formula & symmetry & case & method & remark & result \\
\hline
MgGe$_{2}$SnSe$_{5}$ & P3m1, #156 & - & rev-vdW-DF2 & doubtful & electronic DOS in a window of about ±0.2 eV centered on the Fermi energy 0.215 states/eV per atom \\
theta-tantalum(III) nitride & P$\bar{6}$m2, #187 & - & vdW-DF & - & electronic DOS in a window of about ±0.2 eV centered on the Fermi energy 0.034 states/eV per atom \\
nickel monosilicide & Pmmn, #59 & +3.6% equibiaxial strain in (010), other strain components zero & SCAN & - & electronic DOS in a window of about ±0.2 eV centered on the Fermi energy 0.283 states/eV per atom; average band velocity magnitude at E$_{F}$ 5.990 10⁵ m/s \\
NiAl & P-3m1 & on the lattice of TiAl & r2SCAN+rVV10 & - & electronic DOS in a window of about ±0.2 eV centered on the Fermi energy 0.724 states/eV per atom; average band velocity magnitude at E$_{F}$ 3.869 10⁵ m/s \\
CuVTeSe & Pmm2, #25 & - & TPSS & - & electronic DOS in a window of about ±0.2 eV centered on the Fermi energy 0.299 states/eV per atom; average band velocity magnitude at E$_{F}$ 3.067 10⁵ m/s; DOS spin polarization near E$_{F}$ 99.86 %; maximum atom-resolved spin moment 1.988 μB \\
tin indium telluride (SnIn$_{2}$Te$_{4}$) & - & 2D form & r2SCAN meta-GGA & - & electronic DOS in a window of about ±0.2 eV centered on the Fermi energy 0.221 states/eV per atom \\
YCuOTe & P3m1, #156 & - & DFT (PBE) & - & electronic DOS in a window of about ±0.2 eV centered on the Fermi energy 0.173 states/eV per atom; average band velocity magnitude at E$_{F}$ 2.771 10⁵ m/s \\
intermetallic TiMoRu$_{6}$ & P$\bar{6}$m2, #187 & +1.6% equibiaxial strain in (11$\bar{2}$0), other strain components zero & DFT (PBEsol) & - & electronic DOS in a window of about ±0.2 eV centered on the Fermi energy 1.314 states/eV per atom; E$_{strained}$ − E$_{unstrained}$ 13.85 meV per atom; mean biaxial stress (tension positive) 10.06 GPa \\